DFT-r2SCAN run on CuGa2AsTe2 in I-4m2, no. 119 finished: mean atomic volume = 25.7 Å^3/atom
DFT-PBEsol run on Zn4SeTe3 in P4/mmm, no. 123 finished: mean atomic volume = 21.7 Å^3/atom
DFT-PBEsol run on CsKRb2Li4Te4 in I4mm, no. 107, biaxial ε_∥ = +0.75%, (001) plane finished: calculated band gap = 2.31 eV
AM05 run on YSeCl in F-43m, on the lattice of LaSeCl finished: median optical transition energy = 4.853 eV
rSCAN run on TaNbAsP in Imm2, no. 44 finished: N(E) within ~0.2 eV of E_F = 0.131 states/eV per atom
TASK run on CaH4Se2Br2 in C2/m, no. 12 finished: CBM effective mass = 0.97 m0
optB88-vdW run on GaAl3AsSb3 in P3m1 finished: lowest q = 0 optical phonon frequency ν_opt (minus sign if imaginary) = 27.66 1/cm
DFT-r2SCAN run on BaCuP in P63/mmc, no. 194 finished: mean atomic volume = 23.3 Å^3/atom
MACE-MPA-0 (machine-learned potential) run on Ni3Pd in I4/mmm, no. 139, cell parameters taken from Pt3Pd (remark: without LO-TO splitting) finished: ω_max(Γ) = 116 1/cm
r²SCAN+SOC run on KAlSeTe in I212121, no. 24, uniaxial strain ε = +1.2% along [010] finished: mean atomic volume = 32.8 Å^3/atom
HISS+SOC run on WO2F2 in Pmc21, no. 26 finished: calculated band gap = 4.38 eV
r²SCAN+D3(BJ) run on 6H-CdI2 in P3m1 finished: calculated band gap = 2.71 eV [experiment: CdI2 (phase not stated): band gap 3.48 eV]